At the PBEsol level, the band of the C-C stretch of CH bonded to two C (mixed with the bend of CH bonded to two C; the highest in wavenumber of 3 such; one mode per cell) at the reacting site after the step Si-H* + CoCp2 → Si-C5H5* + CoH(C5H5) on Si(100)-(2×1), with one H on each dimer atom (1.2 nm² cell) (remark: not checked against measurements; the product may have lower forms; rough, from few k-points) shows an infrared intensity (per cell, summed over both in-plane directions) of 3.2 km/mol.
According to PBEsol, the band of the Mo-O stretch of O bonded to Mo (one mode per cell) at the reacting site before the step O-MoOCl3* + H2O → O-MoOCl2(OH)* + HCl (earlier: MoOCl4 binds at O-H and loses Cl as HCl) on hydroxylated α-cristobalite SiO2(101) (single silanols, 4.9 OH/nm²) (A_cell = 1.6 nm²) (remark: not checked against measurements) has an infrared intensity (per cell, field normal to the surface) of 10 km/mol.
According to PBEsol, the band of the Al-O stretch of O bonded to Al and two Zn (mixed with the skeletal bend at Zn bonded to four O; one mode per cell) at the reacting site before the step O-H* + O-AlCl2* → (O)2AlCl* + HCl (earlier: AlCl3 monomer binds at O-H and loses Cl as HCl) on amorphous InGaZnO4 with 6.9 OH/nm² (A_cell = 1.2 nm²) (remark: not checked against measurements; one small patch, and a learned potential made the glass; other bonds also changed, which the equation doesn't show; rough, from few k-points) has an infrared intensity (per cell, summed over both in-plane directions) of 380 km/mol.
According to r²SCAN+rVV10, the band of the Hf-N stretch of NH2 bonded to Hf (the lower in wavenumber of 2 such; one mode per cell) at the reacting site before the step N-HfCl(NH2)2* + NH3 → N-Hf(NH2)3* + HCl (earlier: HfCl4 binds at N-H and loses Cl as HCl, then NH3 replaces the grafted group's Cl with NH2, releasing HCl (twice)) on (0001) face of beta-Si3N4 carrying 6.0 NH2 sites and 6.0 NH sites per nm² (A_cell = 1.5 nm²) (remark: not checked against measurements; less sure, as it couples to atoms that were held) has an infrared intensity (per cell, field normal to the surface) of 2.1 km/mol.